InGaZnO$_{4}$ with an amorphous structure, In atom (bonded to 5 O; to 6 O without the defect; 2.53 Å from the defect) at an O vacancy (charge +2; the missing O was bonded to 2 In, 1 Ga and 1 Zn; nearest metals Zn at 2.5 Å, In at 2.5 Å, Ga at 2.7 Å, In at 2.8 Å and Zn at 3.1 Å) by HSE06 on r2SCAN geometries (remark: such values missed their lab check, which had only other elements; a learned potential made the glass) => indium-115 quadrupolar coupling C_Q 326 MHz
BH3 adsorbed on fluorinated monoclinic HfO2(-111), with 18.3 F per nm², coverage 0.76 per nm², intact by r2SCAN+rVV10 (remark: the surface is metastable, as it has a lower form) => d$_{min}$(H_ads-Hf_surf) 2.04 Å, d$_{min}$(B_ads-F_surf) 1.57 Å, largest adsorption-induced change in B-H bond length 0.059 Å
α-quartz silica, $\mathrm{F_{O}}$-$\mathrm{Hf_{Si}}$ pair, charge +1, C1 symmetry, local vibrational mode: the only one found about its light atoms, mainly a stretch of Si-F, in a phonon gap by DFT-r2SCAN (remark: its lab check passed, but had no case like this; further local modes may be missing) => harmonic vibrational frequency 933 1/cm, harmonic frequency with one ²⁸Si atom 1.58 Å from the defect's F replaced by ³⁰Si 919 1/cm
*CH$_{3}$C(O)NCH → *CH$_{3}$C(O)NC + *H over Ru(10$\bar{1}$5) by optB88-vdW//rev-vdW-DF2 (remark: the same calculation in rev-vdW-DF2 missed its lab check) => energy barrier for the surface reaction from the adsorbed initial state 0.49 eV
bare (0001)-oriented α-Al$_{2}$O$_{3}$ substrate, reaction HfCl3* → HfCl2* + Cl* (further dissociation; following HfCl4 → HfCl3* + Cl*; the grafted Hf is bonded to three O of the surface), 1.37 nm² surface cell by RPBE//r2SCAN+rVV10 (remark: not checked against measurements; a lower path may exist) => activation energy relative to the initial point of the path 1.81 eV, E$_{a}$,rev 0.93 eV
Mo(110) (clean surface), surface Mo atom (bonded to 10 Mo, and to N of the adsorbate; 0.2 Å above the adsorbate-free surface's top heavy atom; one of 3 alike) beside intact adsorbed Zr(NMe2)4, coverage 0.89 × 10¹⁴ cm⁻² by PBEsol ΔSCF on r2SCAN+rVV10 geometries (remark: its lab check passed, but had no case like this) => Mo 3d5/2 XPS peak position on a Fermi-referenced binding-energy scale calibrated with one measured line 227.81 eV, Mo 3d5/2 BE shift from the substrate signal -0.09 eV